Calculated properties

Crystal & Space group & Functional & Calculated band gap E$_{g}$ [eV] \\
\hline
ScZnInO4 & R3m & rev-vdW-DF2 & 1.67 \\